compound & system & theory & remark & result \\
\hline
the gas-phase protolysis Nb(OH)3Cl2 + H2O → Nb(OH)4Cl + HCl & - & ωB97M-V//ωB97X-D3(BJ) & this method missed its lab check on activation energies; DFT didn't confirm the whole path & ΔH$_{TS}$ (298 K, singlet, step 1 of 2, vs. separated reactants) -7.1 kJ/mol \\
metathesis reaction MoOF$_{4}$ + BCl$_{3}$ → MoOClF$_{3}$ + BCl$_{2}$F in the gas phase & - & PW6B95-D3(BJ)//ωB97X-D3(BJ) & not checked against measurements & ΔH$_{TS}$ (298 K, singlet, step 1 of 2, vs. separated reactants) 6.2 kJ/mol \\
ligand-exchange reaction MoF$_{5}$ + Al(N(CH$_{3}$)$_{2}$)3 → Mo(N(CH$_{3}$)$_{2}$)F$_{4}$ + Al(N(CH$_{3}$)$_{2}$)2F in the gas phase & - & PW6B95-D3(BJ)//ωB97X-D3(BJ) & not checked against measurements; a lower saddle may exist & doublet-path TS enthalpy at 298 K, elementary step 2 of 2, from separated reactants -191.0 kJ/mol \\
the gas-phase addition CrO2Cl2 + NH3 → Cr(NH2O)(OH)Cl2 & - & PW6B95-D3(BJ)//ωB97X-D3(BJ) & not checked against measurements; part of the path wasn't followed, so the barrier may be higher & relative enthalpy of the triplet transition state for step 2 of 2 at 298 K (separated reactants = 0) 8.8 kJ/mol \\
the gas-phase ligand exchange MoBr4 + Al(CH3)3 → Mo(CH3)Br3 + Al(CH3)2Br & - & PBE0-D3(BJ)//ωB97X-D3(BJ) (ωB97X-V for some structures) & not checked against measurements; one step's saddle wasn't found in DFT & relative enthalpy of the triplet transition state for step 2 of 2 at 298 K (separated reactants = 0) -77.0 kJ/mol \\
the gas-phase ligand exchange Ti(N(CH3)2)4 + SiH2Cl2 → TiH(N(CH3)2)3 + SiHCl2N(CH3)2 & - & PW6B95-D3(BJ)//ωB97X-D3(BJ) & not checked against measurements & ΔH$_{TS}$ (298 K, singlet, step 2 of 2, vs. separated reactants) 20.8 kJ/mol \\
gas-phase ligand exchange Ta(N(CH$_{3}$)$_{2}$)5 + SiH$_{2}$Cl$_{2}$ → Ta(N(CH$_{3}$)$_{2}$)4Cl + SiH$_{2}$ClN(CH$_{3}$)$_{2}$ & - & r2SCAN-D4//ωB97X-D3(BJ) & not checked against measurements & ΔH$_{TS}$ (298 K, singlet, step 1 of 2, vs. separated reactants) 14.6 kJ/mol \\
gas-phase protolysis Sc(Me-amd)Cp2 + HCl → ScCp2Cl + HMe-amd & HMe-amd: N,N'-dimethylacetamidine, Me-amd: N,N'-dimethylacetamidinate & PBE0-D3(BJ)//ωB97X-D3(BJ) & the same calculation in ωB97M-V missed its lab check on activation energies & ΔH$_{TS}$ (298 K, singlet, step 1 of 2, vs. separated reactants) -45.9 kJ/mol \\
the gas-phase oxygen transfer Cu(acac) + N2O → CuO(acac) + N2 & acac: acetylacetonate & r2SCAN-D4//ωB97X-D3(BJ) & the same calculation in ωB97M-V missed its lab check on activation energies; a far lower saddle may exist & relative enthalpy of the triplet transition state for step 1 of 2 at 298 K (separated reactants = 0) 64.9 kJ/mol \\
the gas-phase ligand exchange Cu(acac)2 + Al(C2H5)3 → Cu(C2H5)(acac) + Al(C2H5)2(acac) & acac: acetylacetonate & ωB97M-V//ωB97X-D3(BJ) & not checked against measurements; a far lower saddle may exist & doublet-path TS enthalpy at 298 K, elementary step 2 of 2, from separated reactants -76.7 kJ/mol \\
the gas-phase insertion MoOCl3 + SiF2 → MoO(SiClF2)Cl2 & - & ωB97M-V//ωB97X-D3(BJ) & this method missed its lab check on activation energies & doublet-path TS enthalpy at 298 K, elementary step 2 of 2, from separated reactants -105.5 kJ/mol \\
ligand-exchange reaction MoCl$_{5}$ + Al(N(CH$_{3}$)$_{2}$)3 → Mo(N(CH$_{3}$)$_{2}$)Cl$_{4}$ + Al(N(CH$_{3}$)$_{2}$)2Cl in the gas phase & - & ωB97M-V//ωB97X-D3(BJ) & not checked against measurements & doublet-path TS enthalpy at 298 K, elementary step 2 of 2, from separated reactants -120.2 kJ/mol \\
gas-phase ligand exchange Pt(CH3)3Cp + AlCl3 → Pt(CH3)3Cl + AlCpCl2 & - & PBE0-D3(BJ)//ωB97X-D3(BJ) & not checked against measurements & ΔH$_{TS}$ (298 K, singlet, step 1 of 2, vs. separated reactants) -22.1 kJ/mol \\
gas-phase ligand exchange Ir(acac)(cod) + AlCl3 → Ir(cod)Cl + Al(acac)Cl2 & acac: acetylacetonate, cod: 1,5-cyclooctadiene & PBE0-D3(BJ)//ωB97X-D3(BJ) & not checked against measurements; a lower saddle may exist & ΔH$_{TS}$ (298 K, singlet, step 1 of 2, vs. separated reactants) -17.1 kJ/mol \\
metathesis reaction ZrF$_{4}$ + BCl$_{3}$ → ZrClF$_{3}$ + BCl$_{2}$F in the gas phase & - & ωB97M-V//ωB97X-D3(BJ) & not checked against measurements & ΔH$_{TS}$ (298 K, singlet, step 1 of 2, vs. separated reactants) -12.7 kJ/mol \\